{"formula": "amorphous In-Ga oxide (In:Ga = 1:2)", "case": "O atom (bonded to 2 In and 1 Ga; 3.76 Å from the defect) at interstitial H (charge -1; as H on metal; nearest metals Ga at 1.8 Å, In at 2.1 Å, In at 2.4 Å, In at 3.3 Å and Ga at 3.5 Å)", "xc": "r²SCAN", "remark": "such values missed their lab check; a learned potential made the glass; usually not the lowest form at this charge; includes a lasting rearrangement of the glass", "quadrupole coupling C_Q of ¹⁷O [MHz]": 5.18, "field-gradient asymmetry η": 0.37}
{"formula": "amorphous multicomponent oxide with In, Ga and Zn cations in a mole ratio of 1:4:1", "case": "O atom (bonded to 3 Ga and 1 Zn; to 2 Ga and 1 Zn without the defect; 3.43 Å from the defect) at interstitial H (charge -1; as a hydroxyl; nearest metals Ga at 2.4 Å, Ga at 2.5 Å, Ga at 2.6 Å, Ga at 3.0 Å and In at 3.1 Å)", "xc": "HSE06 on r2SCAN geometries", "remark": "such values missed their lab check; a learned potential made the glass; metals trap two of the electrons, and in HSE06 such forms are almost never as stable as charge +1", "quadrupole coupling C_Q of ¹⁷O [MHz]": -2.41}
{"formula": "a-In-Zn-O (cation ratio In:Zn = 2:1)", "case": "O atom (bonded to 2 In and 1 Zn at 2.03 to 2.11 Å), non-defective cell, melt-quench realization 3", "xc": "r²SCAN", "remark": "such values missed their lab check; a learned potential made the glass", "quadrupole coupling C_Q of ¹⁷O [MHz]": 5.28, "field-gradient asymmetry η": 0.67}
{"formula": "a-Ga-Zn-O (cation ratio Ga:Zn = 1:5)", "case": "O atom (bonded to 1 Ga and 2 Zn; 2.75 Å from the defect) at an O vacancy holding one H (charge -1; as H on metal; the missing O was bonded to 4 Zn; nearest metals Zn at 1.6 Å, Zn at 1.7 Å, Zn at 1.7 Å, Zn at 2.2 Å and Zn at 3.5 Å)", "xc": "LAK on r2SCAN geometries", "remark": "such values missed their lab check; a learned potential made the glass; metals trap two of the electrons, and in HSE06 such forms are almost never as stable as charge +1; the sign means little, as η is near 1", "quadrupole coupling C_Q of ¹⁷O [MHz]": -4.55}
{"formula": "a-Ga-Zn-O (cation ratio Ga:Zn = 1:1)", "case": "O atom (bonded to 2 Ga and 1 Zn; 2.36 Å from the defect) at an O vacancy (charge +2; the missing O was bonded to 2 Ga and 1 Zn; nearest metals Zn at 1.8 Å, Ga at 2.0 Å, Ga at 2.4 Å, Ga at 3.0 Å and Zn at 3.2 Å)", "xc": "HSE06 on r2SCAN geometries", "remark": "such values missed their lab check; a learned potential made the glass; the sign means little, as η is near 1", "quadrupole coupling C_Q of ¹⁷O [MHz]": 5.44}
{"formula": "amorphous multicomponent oxide with In, Ga and Zn cations in a mole ratio of 1:3:6", "case": "O atom (bonded to 1 Ga and 2 Zn; 3.28 Å from the defect) at interstitial H (charge -1; as H on metal; nearest metals Zn at 1.7 Å, Ga at 1.9 Å, Zn at 2.1 Å, Ga at 2.4 Å and Zn at 2.9 Å)", "xc": "HSE06 on r2SCAN geometries", "remark": "such values missed their lab check; a learned potential made the glass; usually not the lowest form at this charge", "quadrupole coupling C_Q of ¹⁷O [MHz]": 4.13}
{"formula": "amorphous multicomponent oxide with In, Ga and Zn cations in a mole ratio of 4:1:1", "case": "O atom (bonded to 3 In; to 4 In without the defect; 3.67 Å from the defect) at interstitial H (charge -1; as a hydroxyl; nearest metals Ga at 2.4 Å, In at 2.7 Å, In at 2.7 Å, In at 2.9 Å and In at 3.1 Å)", "xc": "HSE06 on r2SCAN geometries", "remark": "such values missed their lab check; a learned potential made the glass; metals trap two of the electrons, and in HSE06 such forms are almost never as stable as charge +1; includes a lasting rearrangement of the glass", "quadrupole coupling C_Q of ¹⁷O [MHz]": 3.67}
{"formula": "amorphous InGaZnO4 of low density (5.53 g/cm³)", "case": "O atom (bonded to 3 In; to 4 In without the defect; 2.52 Å from the defect) at an O vacancy holding two H (charge 0; as two H on metals; the missing O was bonded to 3 In and 1 Ga; nearest metals Ga at 1.9 Å, In at 2.3 Å, In at 2.4 Å, In at 2.8 Å and Zn at 3.3 Å)", "xc": "r²SCAN", "remark": "such values missed their lab check; a learned potential made the glass; includes a lasting rearrangement of the glass", "quadrupole coupling C_Q of ¹⁷O [MHz]": -4.15, "field-gradient asymmetry η": 0.85}
{"formula": "a-In-Zn-O (cation ratio In:Zn = 1:5)", "case": "O atom (bonded to 4 Zn at 1.86 to 1.97 Å), non-defective cell, melt-quench realization 6", "xc": "r²SCAN", "remark": "such values missed their lab check; a learned potential made the glass", "quadrupole coupling C_Q of ¹⁷O [MHz]": -1.98, "field-gradient asymmetry η": 0.49}
{"formula": "amorphous multicomponent oxide with In, Ga and Zn cations in a mole ratio of 1:2:1", "case": "O atom (bonded to 2 In and 1 Ga at 1.81 to 2.12 Å), non-defective cell, melt-quench realization 5", "xc": "r²SCAN", "remark": "such values missed their lab check; a learned potential made the glass", "quadrupole coupling C_Q of ¹⁷O [MHz]": 4.41, "field-gradient asymmetry η": 0.73}
{"formula": "a-In-Ga-O (cation ratio In:Ga = 1:5)", "case": "O atom (bonded to 3 Ga; 2.98 Å from the defect) at an O vacancy holding one H (charge -1; as H on metal; the missing O was bonded to 1 In and 2 Ga; nearest metals Ga at 1.6 Å, Ga at 2.0 Å, In at 2.2 Å, Ga at 3.3 Å and Ga at 3.3 Å)", "xc": "LAK on r2SCAN geometries", "remark": "such values missed their lab check; a learned potential made the glass; metals trap two of the electrons, and in HSE06 such forms are almost never as stable as charge +1", "quadrupole coupling C_Q of ¹⁷O [MHz]": 4.60}
{"formula": "amorphous multicomponent oxide with In, Ga and Zn cations in a mole ratio of 10:1:1", "case": "O atom (of a hydroxyl; neighbours In at 2.12 Å (which has 5 O), Zn at 2.17 Å (4 O), In at 2.35 Å (6 O); H at 0.987 Å; 0.99 Å from the defect) at interstitial H (charge -1; as a hydroxyl; nearest metals In at 2.3 Å, Zn at 2.4 Å, In at 2.5 Å, In at 2.7 Å and In at 2.9 Å)", "xc": "LAK on r2SCAN geometries", "remark": "such values missed their lab check; a learned potential made the glass; it may ionize in a larger cell; metals trap two of the electrons, and in HSE06 such forms are almost never as stable as charge +1; includes a lasting rearrangement of the glass", "quadrupole coupling C_Q of ¹⁷O [MHz]": -4.43, "field-gradient asymmetry η": 0.25}
{"formula": "amorphous multicomponent oxide with In, Ga and Zn cations in a mole ratio of 2:3:1", "case": "O atom (bonded to 2 Ga; to 1 In and 2 Ga without the defect; 2.96 Å from the defect) at interstitial H (charge -1; as a hydroxyl; nearest metals Ga at 2.5 Å, In at 2.7 Å, Ga at 2.9 Å, In at 2.9 Å and Ga at 3.1 Å)", "xc": "LAK on r2SCAN geometries", "remark": "such values missed their lab check; a learned potential made the glass; metals trap two of the electrons, and in HSE06 such forms are almost never as stable as charge +1", "quadrupole coupling C_Q of ¹⁷O [MHz]": 4.43}
{"formula": "amorphous Ga-Zn oxide (Ga:Zn = 2:1)", "case": "O atom (bonded to 2 Ga and 1 Zn; to 2 Ga and 2 Zn without the defect; 2.56 Å from the defect) at interstitial H (charge -1; as a hydroxyl; nearest metals Ga at 2.5 Å, Zn at 2.5 Å, Zn at 2.5 Å, Zn at 2.6 Å and Ga at 2.7 Å)", "xc": "r²SCAN", "remark": "such values missed their lab check; a learned potential made the glass; metals trap two of the electrons; includes a lasting rearrangement of the glass", "quadrupole coupling C_Q of ¹⁷O [MHz]": 4.17, "field-gradient asymmetry η": 0.34}
{"formula": "a-In-Zn-O (cation ratio In:Zn = 1:3)", "case": "O atom (bonded to 1 In and 3 Zn; 3.49 Å from the defect) at an O vacancy (charge 0; the missing O was bonded to 1 In and 3 Zn; nearest metals Zn at 1.8 Å, Zn at 1.9 Å, In at 2.2 Å, Zn at 2.8 Å and Zn at 3.4 Å)", "xc": "r²SCAN", "remark": "such values missed their lab check; a learned potential made the glass", "quadrupole coupling C_Q of ¹⁷O [MHz]": -2.70, "field-gradient asymmetry η": 0.58}
{"formula": "a-Ga-Zn-O (cation ratio Ga:Zn = 5:1)", "case": "O atom (bonded to 2 Ga and 1 Zn; 2.72 Å from the defect) at interstitial H (charge -1; as H on metal; nearest metals Zn at 1.7 Å, Ga at 1.7 Å, Zn at 2.5 Å, Ga at 2.9 Å and Ga at 3.1 Å)", "xc": "r²SCAN", "remark": "such values missed their lab check; a learned potential made the glass; usually not the lowest form at this charge", "quadrupole coupling C_Q of ¹⁷O [MHz]": -5.49, "field-gradient asymmetry η": 0.82}
{"formula": "a-In-Zn-O (cation ratio In:Zn = 1:2)", "case": "O atom (bonded to 2 In and 2 Zn; 3.14 Å from the defect) at an O vacancy (charge +2; the missing O was bonded to 2 In and 2 Zn; nearest metals In at 2.4 Å, In at 2.4 Å, Zn at 2.5 Å, Zn at 2.5 Å and Zn at 2.8 Å)", "xc": "LAK on r2SCAN geometries", "remark": "such values missed their lab check; a learned potential made the glass; includes a lasting rearrangement of the glass", "quadrupole coupling C_Q of ¹⁷O [MHz]": 2.69}
{"formula": "a-In-Ga-O (cation ratio In:Ga = 2:1)", "case": "O atom (neighbours In at 2.12 Å (which has 6 O), In at 2.15 Å (3 O), In at 2.19 Å (6 O); 3.67 Å from the defect) at an O vacancy (charge 0; the missing O was bonded to 4 In; nearest metals In at 1.8 Å, In at 2.1 Å, In at 2.3 Å, In at 2.7 Å and Ga at 3.7 Å)", "xc": "r²SCAN", "remark": "such values missed their lab check; a learned potential made the glass; the sign means little, as η is near 1", "quadrupole coupling C_Q of ¹⁷O [MHz]": -3.21, "field-gradient asymmetry η": 0.99}
{"formula": "amorphous multicomponent oxide with In, Ga and Zn cations in a mole ratio of 5:1:6", "case": "O atom (bonded to 2 In and 2 Zn; 3.27 Å from the defect) at an O vacancy holding one H (charge +1; as H on metal; the missing O was bonded to 2 In and 2 Zn; nearest metals In at 1.8 Å, In at 2.1 Å, Zn at 2.4 Å, Zn at 2.7 Å and Zn at 2.9 Å)", "xc": "HSE06 on r2SCAN geometries", "remark": "such values missed their lab check; a learned potential made the glass; includes a lasting rearrangement of the glass", "quadrupole coupling C_Q of ¹⁷O [MHz]": -1.96}
{"formula": "a-In-Zn-O (cation ratio In:Zn = 1:1)", "case": "O atom (bonded to 2 In and 1 Zn; to 3 In and 1 Zn without the defect; 2.40 Å from the defect) at interstitial H (charge -1; as a hydroxyl; nearest metals In at 2.6 Å, In at 2.7 Å, In at 3.2 Å, In at 3.2 Å and In at 3.4 Å)", "xc": "LAK on r2SCAN geometries", "remark": "such values missed their lab check; a learned potential made the glass; it may ionize in a larger cell; metals trap two of the electrons, and in HSE06 such forms are almost never as stable as charge +1", "quadrupole coupling C_Q of ¹⁷O [MHz]": 3.09}
{"formula": "a-Ga-Zn-O (cation ratio Ga:Zn = 1:2)", "case": "O atom (bonded to 2 Ga and 1 Zn; 2.82 Å from the defect) at an O vacancy holding one H (charge +1; as H on metal; the missing O was bonded to 1 Ga and 3 Zn; nearest metals Ga at 1.8 Å, Zn at 2.0 Å, Zn at 2.3 Å, Zn at 3.1 Å and Ga at 3.4 Å)", "xc": "LAK on r2SCAN geometries", "remark": "such values missed their lab check; a learned potential made the glass; includes a lasting rearrangement of the glass", "quadrupole coupling C_Q of ¹⁷O [MHz]": 4.66}
{"formula": "am-Ga2O3", "case": "O atom (bonded to 3 Ga; 3.69 Å from the defect) at an O vacancy (charge +2; the missing O was bonded to 2 Ga; nearest metals Ga at 2.5 Å, Ga at 2.9 Å, Ga at 3.2 Å, Ga at 3.4 Å and Ga at 3.6 Å)", "xc": "LAK on r2SCAN geometries", "remark": "such values missed their lab check; a learned potential made the glass; includes a lasting rearrangement of the glass", "quadrupole coupling C_Q of ¹⁷O [MHz]": 3.97}
{"formula": "am-In2O3", "case": "O atom (bonded to 4 In at 2.12 to 2.25 Å), non-defective cell, melt-quench realization 7", "xc": "HSE06 on r2SCAN geometries", "remark": "such values missed their lab check; a learned potential made the glass", "quadrupole coupling C_Q of ¹⁷O [MHz]": 1.40}
{"formula": "amorphous multicomponent oxide with In, Ga and Zn cations in a mole ratio of 2:2:1", "case": "O atom (bonded to 1 In and 2 Ga; 2.73 Å from the defect) at interstitial H (charge -1; as a hydroxyl; nearest metals In at 2.6 Å, Ga at 2.7 Å, In at 2.8 Å, Ga at 2.8 Å and In at 2.8 Å)", "xc": "HSE06 on r2SCAN geometries", "remark": "such values missed their lab check; a learned potential made the glass; metals trap two of the electrons, and in HSE06 such forms are almost never as stable as charge +1; includes a lasting rearrangement of the glass", "quadrupole coupling C_Q of ¹⁷O [MHz]": 5.81}
{"formula": "amorphous multicomponent oxide with In, Ga and Zn cations in a mole ratio of 2:1:2", "case": "O atom (bonded to 1 In, 1 Ga and 1 Zn; 2.82 Å from the defect) at interstitial H (charge +1; as a hydroxyl; nearest metals Zn at 2.4 Å, Zn at 2.4 Å, In at 2.5 Å, In at 2.6 Å and Ga at 2.7 Å)", "xc": "r²SCAN", "remark": "such values missed their lab check; a learned potential made the glass", "quadrupole coupling C_Q of ¹⁷O [MHz]": 4.90, "field-gradient asymmetry η": 0.46}
{"formula": "amorphous In-Ga-Zn oxide (In:Ga:Zn = 2:1:3)", "case": "O atom (bonded to 1 In, 1 Ga and 2 Zn; 2.87 Å from the defect) at interstitial H (charge -1; as a hydroxyl; nearest metals Zn at 2.4 Å, Ga at 2.4 Å, In at 2.6 Å, In at 2.8 Å and Zn at 3.0 Å)", "xc": "r²SCAN", "remark": "such values missed their lab check; a learned potential made the glass; metals trap two of the electrons, and in HSE06 such forms are almost never as stable as charge +1", "quadrupole coupling C_Q of ¹⁷O [MHz]": -3.40, "field-gradient asymmetry η": 0.42}
{"formula": "a-In-Ga-O (cation ratio In:Ga = 1:1)", "case": "O atom (bonded to 3 In and 1 Ga; 3.75 Å from the defect) at an O vacancy with one H 3.4 Å away (charge -1; as H on metal; the missing O was bonded to 3 In and 1 Ga; the metals nearest to the vacant site are In at 1.5 Å, In at 2.0 Å, Ga at 2.2 Å, In at 3.3 Å and Ga at 3.6 Å)", "xc": "r²SCAN", "remark": "such values missed their lab check; a learned potential made the glass; metals trap two of the electrons, and in HSE06 such forms are almost never as stable as charge +1; the sign means little, as η is near 1", "quadrupole coupling C_Q of ¹⁷O [MHz]": 1.62, "field-gradient asymmetry η": 0.94}
{"formula": "amorphous multicomponent oxide with In, Ga and Zn cations in a mole ratio of 3:2:1", "case": "O atom (bonded to 1 In and 2 Ga; 3.82 Å from the defect) at interstitial H (charge -1; as a hydroxyl; nearest metals Zn at 2.4 Å, Ga at 2.4 Å, Ga at 2.5 Å, Ga at 2.7 Å and In at 2.9 Å)", "xc": "HSE06 on r2SCAN geometries", "remark": "such values missed their lab check; a learned potential made the glass; metals trap two of the electrons, and in HSE06 such forms are almost never as stable as charge +1; includes a lasting rearrangement of the glass", "quadrupole coupling C_Q of ¹⁷O [MHz]": 5.69}
{"formula": "amorphous multicomponent oxide with In, Ga and Zn cations in a mole ratio of 1:1:4", "case": "O atom (bonded to 2 In and 2 Zn; 3.28 Å from the defect) at an O vacancy (charge 0; the missing O was bonded to 2 In and 2 Zn; nearest metals In at 1.5 Å, Zn at 1.8 Å, Zn at 2.2 Å, Ga at 3.0 Å and In at 3.1 Å)", "xc": "HSE06 on r2SCAN geometries", "remark": "such values missed their lab check; a learned potential made the glass", "quadrupole coupling C_Q of ¹⁷O [MHz]": 3.07}
{"formula": "a-In-Zn-O (cation ratio In:Zn = 5:1)", "case": "O atom (bonded to 4 In at 2.11 to 2.19 Å), non-defective cell, melt-quench realization 3", "xc": "HSE06 on r2SCAN geometries", "remark": "such values missed their lab check; a learned potential made the glass; the sign means little, as η is near 1", "quadrupole coupling C_Q of ¹⁷O [MHz]": -1.23}